Simulation summary

| crystal | space group | case | functional | remark | result |
|---|---|---|---|---|---|
| ordered AgGaSe0.5S1.5 | No. 5 | p-type conduction | r2SCAN + SOC | - | Seebeck coefficient at 900 K (doping 1e+18 per cm³) 759 μV/K; Seebeck coefficient at 900 K (doping 1e+19 per cm³) 563 μV/K; Seebeck coefficient at 900 K (doping 1e+20 per cm³) 367 μV/K; Seebeck coefficient at 900 K (doping 1e+21 per cm³) 182 μV/K |
| Ag3Sn2Si3P6 | No. 217 | p-type conduction | r2SCAN + SOC | The undoped crystal's own electrons and holes change the coefficient by 10 μV/K or more up to 10¹⁸ per cm³ at 300 K, up to 10¹⁹ at 600 K and up to 10²⁰ at 900 K, and the second set's often at heavier doping and lower temperature too. Those values, of which some even have their sign reversed, hang on the gap, and on giving electrons and holes the same relaxation time. r2SCAN usually makes a gap too narrow. HSE06 gives these bands a gap of 0.49 eV | Seebeck coefficient at 900 K (doping 1e+18 per cm³) -5 μV/K; Seebeck coefficient at 900 K (doping 1e+19 per cm³) 23 μV/K; Seebeck coefficient at 900 K (doping 1e+20 per cm³) 195 μV/K; Seebeck coefficient at 900 K (doping 1e+21 per cm³) 90 μV/K |
| Na2YbCdSb2 (sodium ytterbium cadmium antimonide) | No. 26 | p-type conduction | r2SCAN + SOC | The undoped crystal's own electrons and holes change the coefficient by 10 μV/K or more up to 10²¹ per cm³ at 300 K, up to 10²¹ at 600 K and up to 10²¹ at 900 K, and the second set's often at heavier doping and lower temperature too. Those values, of which some even have their sign reversed, hang on the overlap, and on giving electrons and holes the same relaxation time. r2SCAN can close a real gap. HSE06 gives these bands a gap of 0.68 eV; The holes are so heavy that they may hop rather than move in bands, which the calculation assumes | Seebeck coefficient at 900 K (doping 1e+18 per cm³) -114 μV/K; Seebeck coefficient at 900 K (doping 1e+19 per cm³) -114 μV/K; Seebeck coefficient at 900 K (doping 1e+20 per cm³) -116 μV/K; Seebeck coefficient at 900 K (doping 1e+21 per cm³) -131 μV/K |
| alpha-ZrNI | Pmmn | electrons | r2SCAN + SOC | - | Seebeck coefficient at 900 K (doping 1e+18 per cm³) -573 μV/K; Seebeck coefficient at 900 K (doping 1e+19 per cm³) -374 μV/K; Seebeck coefficient at 900 K (doping 1e+20 per cm³) -178 μV/K |
| BPSe4 | No. 82 | p-type conduction | HSE06 + SOC | - | Seebeck coefficient at 900 K (doping 1e+18 per cm³) 594 μV/K; Seebeck coefficient at 900 K (doping 1e+19 per cm³) 398 μV/K; Seebeck coefficient at 900 K (doping 1e+20 per cm³) 223 μV/K; Seebeck coefficient at 900 K (doping 1e+21 per cm³) 126 μV/K |
| Ca2Al2O5 | Ima2 | holes | HSE06 + SOC | - | Seebeck coefficient at 900 K (doping 1e+18 per cm³) 695 μV/K; Seebeck coefficient at 900 K (doping 1e+19 per cm³) 496 μV/K; Seebeck coefficient at 900 K (doping 1e+20 per cm³) 299 μV/K; Seebeck coefficient at 900 K (doping 1e+21 per cm³) 116 μV/K |
| intermetallic NiHg4 | No. 229 | negative charge carriers (e⁻) | r2SCAN + SOC | The undoped crystal's own electrons and holes change the coefficient by 10 μV/K or more up to 10²¹ per cm³ at 300 K, up to 10²¹ at 600 K and up to 10²¹ at 900 K, and the second set's often at heavier doping and lower temperature too. Those values, of which some even have their sign reversed, hang on the overlap, and on giving electrons and holes the same relaxation time | Seebeck coefficient at 900 K (doping 1e+18 per cm³) 5 μV/K; Seebeck coefficient at 900 K (doping 1e+19 per cm³) 5 μV/K; Seebeck coefficient at 900 K (doping 1e+20 per cm³) 5 μV/K; Seebeck coefficient at 900 K (doping 1e+21 per cm³) 3 μV/K |
| La3TaO7 (lanthanum tantalum oxide) | No. 2 | p-type conduction | HSE06 + SOC | The holes are so heavy that they may hop rather than move in bands, which the calculation assumes | Seebeck coefficient at 900 K (doping 1e+18 per cm³) 848 μV/K; Seebeck coefficient at 900 K (doping 1e+19 per cm³) 650 μV/K; Seebeck coefficient at 900 K (doping 1e+20 per cm³) 452 μV/K; Seebeck coefficient at 900 K (doping 1e+21 per cm³) 253 μV/K |
| layered LiRhO2 | No. 166 | negative charge carriers (e⁻) | r2SCAN + SOC | - | Seebeck coefficient at 900 K (doping 1e+18 per cm³) -817 μV/K; Seebeck coefficient at 900 K (doping 1e+19 per cm³) -619 μV/K; Seebeck coefficient at 900 K (doping 1e+20 per cm³) -421 μV/K; Seebeck coefficient at 900 K (doping 1e+21 per cm³) -229 μV/K |
| Sr3Be2O5 (strontium beryllium oxide) | No. 14 | p-type conduction | HSE06 + SOC | - | Seebeck coefficient at 900 K (doping 1e+18 per cm³) 818 μV/K; Seebeck coefficient at 900 K (doping 1e+19 per cm³) 620 μV/K; Seebeck coefficient at 900 K (doping 1e+20 per cm³) 422 μV/K; Seebeck coefficient at 900 K (doping 1e+21 per cm³) 229 μV/K |
| ordered Ba0.5Ca0.5AgP | No. 164 | p-type conduction | r2SCAN + SOC | The undoped crystal's own electrons and holes change the coefficient by 10 μV/K or more up to 10¹⁹ per cm³ at 600 K and up to 10¹⁹ at 900 K, and the second set's often at heavier doping and lower temperature too. Those values hang on the gap, and on giving electrons and holes the same relaxation time. r2SCAN usually makes a gap too narrow. HSE06 gives these bands a gap of 0.56 eV | Seebeck coefficient at 900 K (doping 1e+18 per cm³) 99 μV/K; Seebeck coefficient at 900 K (doping 1e+19 per cm³) 139 μV/K; Seebeck coefficient at 900 K (doping 1e+20 per cm³) 150 μV/K |
| La2BiInO7 (lanthanum bismuth indium oxide) | No. 74 | p-type conduction | HSE06 + SOC | - | Seebeck coefficient at 900 K (doping 1e+18 per cm³) 692 μV/K; Seebeck coefficient at 900 K (doping 1e+19 per cm³) 494 μV/K; Seebeck coefficient at 900 K (doping 1e+20 per cm³) 298 μV/K; Seebeck coefficient at 900 K (doping 1e+21 per cm³) 114 μV/K |
| 3R-CuAlO2 | - | p-type conduction | r2SCAN + SOC | - | Seebeck coefficient at 900 K (doping 1e+18 per cm³) 896 μV/K; Seebeck coefficient at 900 K (doping 1e+19 per cm³) 698 μV/K; Seebeck coefficient at 900 K (doping 1e+20 per cm³) 499 μV/K; Seebeck coefficient at 900 K (doping 1e+21 per cm³) 299 μV/K |
| intermetallic La3Au3Bi4 | No. 220 | p-type conduction | r2SCAN + SOC | The undoped crystal's own electrons and holes change the coefficient by 10 μV/K or more up to 10¹⁸ per cm³ at 300 K, up to 10²⁰ at 600 K and up to 10²⁰ at 900 K, and the second set's often at heavier doping and lower temperature too. Those values, of which some even have their sign reversed, hang on the gap, and on giving electrons and holes the same relaxation time. r2SCAN usually makes a gap too narrow. HSE06 gives these bands a gap of 0.49 eV | Seebeck coefficient at 900 K (doping 1e+18 per cm³) -183 μV/K; Seebeck coefficient at 900 K (doping 1e+19 per cm³) -155 μV/K; Seebeck coefficient at 900 K (doping 1e+20 per cm³) 134 μV/K; Seebeck coefficient at 900 K (doping 1e+21 per cm³) 142 μV/K |
| LiMgVO4 (lithium magnesium vanadium oxide) | No. 63 | p-type conduction | HSE06 + SOC | - | Seebeck coefficient at 900 K (doping 1e+18 per cm³) 792 μV/K; Seebeck coefficient at 900 K (doping 1e+19 per cm³) 593 μV/K; Seebeck coefficient at 900 K (doping 1e+20 per cm³) 397 μV/K; Seebeck coefficient at 900 K (doping 1e+21 per cm³) 212 μV/K |
| ZrSnO4 (zirconium tin oxide) | No. 88 | negative charge carriers (e⁻) | r2SCAN + SOC | - | Seebeck coefficient at 900 K (doping 1e+18 per cm³) -568 μV/K; Seebeck coefficient at 900 K (doping 1e+19 per cm³) -371 μV/K; Seebeck coefficient at 900 K (doping 1e+20 per cm³) -192 μV/K; Seebeck coefficient at 900 K (doping 1e+21 per cm³) -104 μV/K |
| Sr(PF6)F | P-1 | electrons | r2SCAN + SOC | - | Seebeck coefficient at 900 K (doping 1e+18 per cm³) -573 μV/K; Seebeck coefficient at 900 K (doping 1e+19 per cm³) -376 μV/K; Seebeck coefficient at 900 K (doping 1e+20 per cm³) -188 μV/K |
| Na2Zn2O3 (sodium zinc oxide) | No. 14 | p-type conduction | r2SCAN + SOC | - | Seebeck coefficient at 900 K (doping 1e+18 per cm³) 735 μV/K; Seebeck coefficient at 900 K (doping 1e+19 per cm³) 538 μV/K; Seebeck coefficient at 900 K (doping 1e+20 per cm³) 344 μV/K; Seebeck coefficient at 900 K (doping 1e+21 per cm³) 172 μV/K |
| Ba4In6O13 | Iba2 | holes | HSE06 + SOC | - | Seebeck coefficient at 900 K (doping 1e+18 per cm³) 591 μV/K; Seebeck coefficient at 900 K (doping 1e+19 per cm³) 393 μV/K; Seebeck coefficient at 900 K (doping 1e+20 per cm³) 196 μV/K; Seebeck coefficient at 900 K (doping 1e+21 per cm³) 35 μV/K |
| HfSeS | No. 156 | p-type conduction | HSE06 + SOC | - | Seebeck coefficient at 900 K (doping 1e+18 per cm³) 609 μV/K; Seebeck coefficient at 900 K (doping 1e+19 per cm³) 417 μV/K; Seebeck coefficient at 900 K (doping 1e+20 per cm³) 235 μV/K; Seebeck coefficient at 900 K (doping 1e+21 per cm³) 101 μV/K |
| HfOS | No. 198 | negative charge carriers (e⁻) | r2SCAN + SOC | - | Seebeck coefficient at 900 K (doping 1e+18 per cm³) -765 μV/K; Seebeck coefficient at 900 K (doping 1e+19 per cm³) -567 μV/K; Seebeck coefficient at 900 K (doping 1e+20 per cm³) -369 μV/K; Seebeck coefficient at 900 K (doping 1e+21 per cm³) -178 μV/K |
| LiAl(PO4)(OH) | P-1 | electrons | r2SCAN + SOC | - | Seebeck coefficient at 900 K (doping 1e+18 per cm³) -552 μV/K; Seebeck coefficient at 900 K (doping 1e+19 per cm³) -355 μV/K; Seebeck coefficient at 900 K (doping 1e+20 per cm³) -170 μV/K |
| Ag2O3 | Fdd2 | electrons | HSE06 + SOC | - | Seebeck coefficient at 900 K (doping 1e+18 per cm³) -719 μV/K; Seebeck coefficient at 900 K (doping 1e+19 per cm³) -521 μV/K; Seebeck coefficient at 900 K (doping 1e+20 per cm³) -324 μV/K; Seebeck coefficient at 900 K (doping 1e+21 per cm³) -140 μV/K |
| Zn(AsF6)F | No. 74 | p-type conduction | HSE06 + SOC | - | Seebeck coefficient at 900 K (doping 1e+18 per cm³) 750 μV/K; Seebeck coefficient at 900 K (doping 1e+19 per cm³) 551 μV/K; Seebeck coefficient at 900 K (doping 1e+20 per cm³) 353 μV/K; Seebeck coefficient at 900 K (doping 1e+21 per cm³) 158 μV/K |